Calculated properties

Task: estimate the LAK on r2SCAN geometries result for a Ga atom (neighbours O at 1.83, 1.90, 2.00 and 2.03 Å; nearest metal Ga at 2.74 Å; 1.71 Å from the defect) at an O vacancy (charge +1; the missing O was bonded to 3 Ga; nearest metals Ga at 1.7 Å, Ga at 1.7 Å, Ga at 1.8 Å, Ga at 3.7 Å and Ga at 3.7 Å) in amorphous Ga2O3 (remark: not checked against measurements; a learned potential made the glass; the isotropic part lacks core polarization; this form is never the stable one in HSE06).
Answer: isotropic ⁶⁹Ga hyperfine interaction A$_{iso}$ 1087 MHz, ⁶⁹Ga hyperfine tensor principal component with the smallest absolute value 1043 MHz, intermediate-magnitude ⁶⁹Ga A-tensor principal component 1045 MHz and principal ⁶⁹Ga HFCC (largest in magnitude) 1173 MHz

Task: estimate the r2SCAN result for a Ga atom (neighbours O at 1.82, 1.84, 1.88 and 1.89 Å; nearest metal In at 2.79 Å; 4.7 Å from the defect) at an O vacancy (charge +1; the missing O was bonded to 3 In and 1 Ga; nearest metals In at 2.0 Å, In at 2.3 Å, In at 2.5 Å, Ga at 2.7 Å and Zn at 3.5 Å) in a-InGaZnO$_{4}$ at a low density of 4.75 g/cm³ (remark: not checked against measurements; a learned potential made the glass; this method's Ga and In couplings were 30 to 70% too small in two measured radicals; the isotropic part lacks core polarization; this form is never the stable one in HSE06).
Answer: isotropic ⁶⁹Ga hyperfine interaction A$_{iso}$ 76.4 MHz, ⁶⁹Ga hyperfine tensor principal component with the smallest absolute value 73.0 MHz, intermediate-magnitude ⁶⁹Ga A-tensor principal component 73.8 MHz and principal ⁶⁹Ga HFCC (largest in magnitude) 82.2 MHz